Compound; Space group; Case; Theory; Result
Ti2V2GeSi; P4mm; Nb substituting for V, 1 in 8; DFT-HSE06; density of states within about 0.4 eV of the Fermi level 0.412 states/eV per atom
Pt4Ni4Ge5Si3; Cm; Co substituting for Ni (next to 3 Ge and 3 Si), 1 in 8; DFT-r2SCAN; density of states within about 0.4 eV of the Fermi level 0.307 states/eV per atom
orthorhombic Cu2FeGeSe4; Fmm2; substitutional aluminum on the germanium site, 1 of 4 replaced; DFT-PBEsol; "density of states within about 0.4 eV of the Fermi level 0.425 states/eV per atom; net spin moment of the cell 0.002 μB; largest spin moment on one atom 3.080 μB"
MnFe2Pt2Ni5; P4mm; Ga substituting for Ni (site 5 of 5), 5% Ga; DFT-PBEsol; "density of states within about 0.4 eV of the Fermi level 1.150 states/eV per atom; spin polarisation near the Fermi level -29.22 %; net spin moment of the cell 47.82 μB; largest spin moment on one atom 3.194 μB"
Ba2Ag3ZnAl4; P-4m2; -; r2SCAN+SOC; density of states within about 0.4 eV of the Fermi level 0.583 states/eV per atom
CaYPd6; P4/mmm; -; HSE03; density of states within about 0.4 eV of the Fermi level 0.429 states/eV per atom
tetragonal LaTiPO; P4/nmm; substitutional yttrium on the lanthanum site, 1 of 8 replaced; DFT-PBEsol; density of states within about 0.4 eV of the Fermi level 0.498 states/eV per atom
tetragonal TiV5Pd2; P-4m2; substitutional molybdenum on the titanium site, 1 of 4 replaced; DFT-HSE06; density of states within about 0.4 eV of the Fermi level 0.826 states/eV per atom